At the DFT-r2SCAN level, the (112) surface of TaB (space group I41/amd) shows an electron work function of 4.35 eV. When TaB (Cmcm) is measured, the work function is 2.9 eV.
According to r²SCAN+rVV10, Sb2AsSe2 (space group C2/m) has a mass per unit volume of 5.95 g/cm^3, an E_compound − E_competing phases of -4 meV atom⁻¹ and a cohesive energy (E_coh) of 3.01 eV/atom.